Task: estimate the ωB97X-D3(BJ) result for the transition state of the gas-phase ligand exchange GeCl3CH3 + Al(CH3)3 → GeCl2(CH3)2 + Al(CH3)2Cl (singlet path).
Answer: magnitude of the imaginary frequency 117 cm-1 and total Hirshfeld charge on the first reactant's atoms 0.01 e

Task: estimate the r²SCAN+rVV10 result for the removal of one surface atom as SiF(g) on (2×1) Si(100) with Br on every dimer atom, one each, after 0.8 nm⁻² of the Br is displaced by F (1.18 nm² surface cell) (remark: not checked against measurements; an upper bound).
Answer: removal energy (at the easiest site found, with any ligands taken from the surface) 6.19 eV